amorphous SiO2 with 4.1 OH/nm², reaction O-H* + MoO2Cl2 → O-MoO2Cl* + HCl at a full inhibitor layer of pyridine (bound by pyridine → pyridine*; 2.1 per nm²), less one molecule per cell,, 1.45 nm² supercell by r²SCAN+rVV10 (remark: not checked against measurements; one patch of a glass that a learned potential made; the slab has a lower form) -> transition-state energy relative to the separated reactants -0.21 eV, reaction barrier from the adsorbed state 0.88 eV, ΔEr for forming the adsorbed products from the non-interacting reactants -0.32 eV, ΔE, separated reactants → separated products -0.02 eV
pristine W(110), reaction C6H6N* + H2 → aniline + H* at a full inhibitor layer of aniline (bound by aniline → C6H6N* + ½ H2; 2.0 per nm²), 1.48 nm² supercell by r²SCAN+rVV10 (remark: this method missed its lab check on layers' densities and losses; a barrierless path may exist; the saddle covers only part of the step) -> transition-state energy relative to the separated reactants -0.18 eV, max ΔE‡ from a minimum on the path 1.25 eV
a-Si3N4 with 4.3 NH2/nm² and 4.3 NH/nm², reaction N-H* + HfI4 → N-HfI3* + HI at a full inhibitor layer of acetylacetone (enol) (bound by Hacac + NH2* → C5H7O2* + NH3; 3.4 per nm²), less one molecule per cell,, 1.16 nm² supercell by optB88-vdW//r²SCAN+rVV10 (remark: not checked against measurements; from a constrained structure, not a true saddle; its edge-sharing tetrahedra may be unusually reactive; one patch of a glass that a learned potential made; the slab has a lower form) -> transition-state energy relative to the separated reactants 1.39 eV, reaction barrier from the adsorbed state 3.06 eV, transition-state energy difference between the inhibited and uninhibited surfaces (inhibited − uninhibited, each at its best site) 2.71 eV
pristine Ru(0001), reaction C3H8ClSi* + H2 → SiMe3Cl + H* at a full inhibitor layer of chlorotrimethylsilane (bound by SiMe3Cl → SiC3H8Cl* + ½ H2; 1.9 per nm²), 1.57 nm² supercell by r²SCAN+rVV10 (remark: this method missed its lab check on layers' densities and losses; a barrierless path may exist; a higher saddle may lie on the way; some of the layer's molecules broke further as it was packed; the reference surface relaxed to a lower form; the surface rearranged as it relaxed) -> transition-state energy relative to the separated reactants 0.37 eV
bare amorphous Al2O3, reaction Hf(NEtMe)4 → Hf(NEtMe)3* + NEtMe* (Hf(NEtMe)4 = tetrakis(ethylmethylamido)hafnium), 1.11 nm² cell by ωB97M-V//r²SCAN+rVV10 (remark: r2SCAN+rVV10 missed its lab check on barriers; an unconfirmed saddle; crowded by its periodic images; one patch of a glass that a learned potential made) -> transition-state energy relative to the separated reactants -3.53 eV
amorphous HfO2 with 6.7 OH/nm², reaction O-[C5H13O2Si]* + Hf(NEtMe)4 → O-Hf(NEtMe)3* + [C5H13O2Si]NEtMe* (Hf(NEtMe)4 = tetrakis(ethylmethylamido)hafnium) at a full inhibitor layer of trimethoxy(propyl)silane (bound by Si(nPr)(OMe)3 + H* → SiC5H13O2* + CH4O; 2.5 per nm²), less one molecule per cell,, 1.19 nm² supercell by ωB97M-V//r²SCAN+rVV10 (remark: not checked against measurements; an unconfirmed saddle; one patch of a glass that a learned potential made) -> transition-state energy relative to the separated reactants 0.46 eV